Computed values

| Crystal | Symmetry | Case | Functional | Remark | Result | experimental value |
|---|---|---|---|---|---|---|
| cadmium beryllium telluride (CdBeTe$_{2}$) | I$\bar{4}$2d, no. 122 | point defect $\mathrm{H_{i}}$ | the study of a defect (r2SCAN, against HSE06's band edges) | - | defect formation energy for a midgap Fermi level, minimized over the allowed atomic chemical potentials 1.78 eV | - |
| manganese iron germanide (MnFeGe) | Pnma, no. 62 | (210)-oriented surface, slab: large | r2SCAN | - | ΔE_H* (r2SCAN) -0.71 eV | - |
| thallium thorium telluride (Tl$_{2}$ThTe$_{3}$) | P2$_{1}$/m, no. 11 | (101)-oriented surface | r2SCAN+rVV10 | perhaps lowered by a distortion | surface energy σ 0.34 J m⁻² | - |
| lanthanum aluminum silicide (LaAl$_{44}$Si$_{15}$) | P4/m, no. 83 | - | r2SCAN | - | magnetic moment per atom 0.00 μB per atom | - |
| neodymium nickel silicide (Nd$_{3}$Ni$_{6}$Si$_{2}$) | Im$\bar{3}$m, no. 229 | (310)-oriented surface, no spin | r2SCAN | - | surface energy σ 1.47 J m⁻² | - |
| HgAgYCaO$_{4}$ | P2/m, no. 10 | - | r2SCAN | - | mean atomic volume 16.7 Å³/atom | - |
| tin vanadium oxide (SnVO$_{4}$) | Cmmm, no. 65 | - | r2SCAN+rVV10 | - | K$_{0}$ 239 GPa | - |
| LaSr$_{6}$Ba$_{2}$AsS$_{8}$ | P4$_{2}$/mnm, no. 136 | - | r2SCAN+rVV10 | - | shear modulus 34 GPa; Young's modulus (Y) 84 GPa | - |
| scandium aluminum oxide (ScAlO$_{3}$) | P6$_{3}$cm, no. 185 | - | r2SCAN | - | crystal density 3.89 g/cc; crystal binding energy relative to isolated atoms 6.80 eV/atom | ScAlO3 (perovskite, Pnma): density 4.28 g/cm³ |
| RhGeP | Pmn2$_{1}$, no. 31 | - | r2SCAN | - | mean atomic volume 15.8 Å³/atom | - |
| thallium yttrium oxide (Tl$_{3}$YO$_{6}$) | Ia$\bar{3}$, no. 206 | - | HSE06 | - | theoretical lowest direct bandgap 1.66 eV; crystal density 8.95 g/cc; energy above the convex hull of competing phases 27 meV per atom | - |
| scandium zirconium carbide (ScZr$_{3}$C$_{4}$) | Pm$\bar{3}$m, no. 221 | - | r2SCAN | - | formation energy -0.85 eV/atom | - |
| Ti$_{6}$TaPd$_{9}$ intermetallic | P4/mmm, no. 123 | - | r2SCAN | - | K$_{0}$ 173 GPa | - |
| bismuth aluminum oxide (BiAlO$_{3}$) | Pmc2$_{1}$, no. 26 | - | r2SCAN | - | ε$_{∞}$ (r2SCAN) 5.07 | - |
| copper arsenide (Cu$_{3}$As) | P6$_{3}$/mmc, no. 194 | (0001)-oriented surface | r2SCAN | - | surface energy σ 0.86 J m⁻² | - |
| AgPO$_{3}$ | C2/c, no. 15 | - | HSE06 | - | theoretical bandgap energy 3.96 eV | - |
| GaAlSe3 | C2/m | - | rev-vdW-DF2 | - | crystal density 4.67 g/cc; energy above the convex hull of competing phases 48 meV per atom | - |
| ZrMnNi$_{4}$ intermetallic | F$\bar{4}$3m, no. 216 | (111)-oriented surface | r2SCAN | on the Mn side of (111), next to Mn, Ni and Zr | r2SCAN E$_{act}$ for surface dissociation of N$_{2}$ (gas-phase initial state) 0.54 eV; ΔE‡_diss(N$_{2}$*, r²SCAN) 1.65 eV; E$_{TS}$ for N$_{2}$ dissociation in r2SCAN 0.54 eV; N$_{2}$ dissociated-state energy with the fragments next to each other (r2SCAN meta-GGA) -1.55 eV | - |
| La$_{3}$Zn$_{22}$ intermetallic | I4$_{1}$/amd, no. 141 | - | r2SCAN+rVV10 | - | magnetic moment per atom 0.00 μB per atom | - |
| calcium gold silicide (Ca$_{8}$Au$_{3}$Si$_{12}$) | Amm2, no. 38 | - | r2SCAN, harmonic | - | lowest zone-centre optical mode frequency calculated with r2SCAN (negative if imaginary) 67 1/cm; highest zone-centre mode frequency from r²SCAN, neglecting LO–TO splitting 480 1/cm; softest cell-doubling zone-boundary phonon in r2SCAN (imaginary frequencies given as negative) 49 1/cm; r2SCAN most negative phonon frequency (0 if no imaginary modes) 0 1/cm; highest phonon frequency calculated with r2SCAN 487 1/cm; r²SCAN mean phonon frequency 211 1/cm | - |
| silver tungsten sulfide (Ag$_{2}$W$_{5}$S$_{12}$) | P2, no. 3 | - | r2SCAN+rVV10 | - | magnetic moment per atom 0.00 μB per atom | - |
| double perovskite MoCaSr$_{2}$O$_{6}$ | - | - | r2SCAN | - | shear modulus 63 GPa; Young's modulus (Y) 162 GPa | - |
| cubic NiAs$_{2}$ (100) surface | - | no spin | LDA | - | surface energy σ 1.06 J m⁻² | - |
| potassium palladium sulfide (K$_{2}$PdS) | P3$_{1}$21, no. 152 | - | HSE06 | - | formation energy -0.70 eV/atom | - |